a free-standing (101) film of 4 cation layers cut from anatase (I41/amd) TiO2 (2×1 cell, with 1 × (3 O replaced by 2 N) on each face per 39 Å² cell) was studied in r²SCAN+rVV10 (remark: not checked against measurements), where its mean effective coordination number CN_eff for cation plane 1 from the top surface and its counterpart from the bottom surface equals 4.5 and its mean effective coordination number CN_eff for cation plane 2 from the top surface and its counterpart from the bottom surface equals 5.9.
a free-standing (011) slab of monoclinic (P21/c) Hf0.5Zr0.5O2 with 8 cation layers (Hf and Zr in alternate planes, with 3 × (O added as a peroxide) on each face per 38 Å² cell) was studied in r²SCAN+rVV10 (remark: not checked against measurements), where its effective coordination number CN_eff for cation plane 1, starting from the termination with the higher vacuum level equals 7.2, its effective coordination number CN_eff for cation plane 2, starting from the termination with the higher vacuum level equals 6.7, its effective coordination number CN_eff for cation plane 3, starting from the termination with the higher vacuum level equals 6.8, its effective coordination number CN_eff for cation plane 4, starting from the termination with the higher vacuum level equals 6.7, its effective coordination number CN_eff for cation plane 5, starting from the termination with the higher vacuum level equals 6.7 and its effective coordination number CN_eff for cation plane 6, starting from the termination with the higher vacuum level equals 6.8.
an unsupported ultrathin film of rutile-phase SnO2 (P42/mnm) consisting of 4 cation planes parallel to (110) (2×1 cell, with 4 HF taken up on each face per 43 Å² cell) was studied in r²SCAN+rVV10 (remark: not checked against measurements), where its mean effective coordination number CN_eff for cation plane 1 from the top surface and its counterpart from the bottom surface equals 6.0 and its mean effective coordination number CN_eff for cation plane 2 from the top surface and its counterpart from the bottom surface equals 6.0.
a free-standing (100) slab of tetragonal (P42/nmc) ZrO2 with 8 cation layers (indexed on a 3.6 × 3.6 × 5.2 Å cell, 2×1 cell, bare) was studied in r²SCAN+rVV10 (remark: not checked against measurements; it may have no barrier to the lower form; only metastable), where its effective coordination number CN_eff for cation plane 1, starting from the termination with the higher vacuum level equals 4.3, its effective coordination number CN_eff for cation plane 2, starting from the termination with the higher vacuum level equals 6.4, its effective coordination number CN_eff for cation plane 3, starting from the termination with the higher vacuum level equals 6.5, its effective coordination number CN_eff for cation plane 4, starting from the termination with the higher vacuum level equals 6.6, its effective coordination number CN_eff for cation plane 5, starting from the termination with the higher vacuum level equals 6.6 and its effective coordination number CN_eff for cation plane 6, starting from the termination with the higher vacuum level equals 6.9.